Computed values

| crystal | symmetry | case | functional | remark | result |
|---|---|---|---|---|---|
| LiAgAl2Se4 | I-42m | Hg_Ag, 1 in every 5 substituted | MACE-MPA-0 (machine-learned potential) | - | ΔE_sub 0.60 eV |
| Y3Ru3Ga8 | C2/m | Ca substituting for Y (16-fold site), 1 in 6 | r²SCAN+SOC | - | electronic density of states near the Fermi level (within about 0.4 eV) 0.481 states/eV per atom |
| PbCd3S4 | Pm | V_Cd (q = 0) (site 1 of 3), 32-atom simulation cell | r²SCAN | - | calculated largest gap near E_F 0.984 eV; calculated HOMO-LUMO gap 0.156 eV |
| (1 0 0)-oriented YTiIr2Al surface | I-4m2 | d_slab = 6.0 Å | r²SCAN+SOC | - | workfunction 3.87 eV |
| In2Ga2P3Sb | P3m1 | Si_P (site 1 of 3), 1 in every 12 substituted | LDA | doubtful: it includes the strain energy of another functional's geometry | ΔE_sub 1.11 eV |
| Hf3Ti2C2N3 | R-3m | neutral C vacancy, 40-atom cell, from the pure elements | GGA-PBEsol | - | defect formation enthalpy ΔH_f 1.24 eV |
| (0 0 1)-oriented ZrCoGe surface | P4/nmm | d_slab = 12.8 Å | r²SCAN | - | electronic density of states near the Fermi level (within about 0.2 eV) 0.753 states/eV per atom |
| Sr2Zn2Sb2O | P63/mmc | neutral Sr interstitial, 42-atom cell | PBEsol+D3 | - | maximum local spin moment 0.000 Bohr magnetons |